Calculated properties

crystal; space group; method; result
PuFeGeH2; Cmcm; r2SCAN; states at Fermi level with spin-orbit coupling 0.64 per eV per atom
Y6P2NS3; C2/m; r2SCAN; "reflectance (450 nm) 21 %; reflectance (550 nm) 8 %; reflectance (633 nm) 21 %; reflectance (650 nm) 30 %"
CeOBr2; P6_3/mmc; r2SCAN+rVV10 shifted to the HSE06 gap; "theoretical onset above band gap 0.08 eV; onset of direct absorption at 10 per μm 2.16 eV; direct absorption at 589 nm 5.4 per μm; efficiency of an ideal solar cell 0.5 μm thick by direct absorption 20.5 %"
Zn3Fe2(SeO3)6; P2_1/c; r2SCAN+U; "electrons per atom (filled shells, Zn 3d) 9.9; band centre from the valence band top (filled shells, Zn 3d) -4.46 eV; electrons per atom (filled shells, Fe 3d) 5.6; band centre from the valence band top (filled shells, Fe 3d) -5.75 eV; electrons per atom (filled shells, Se 4p) 2.1; band centre from the valence band top (filled shells, Se 4p) -4.86 eV"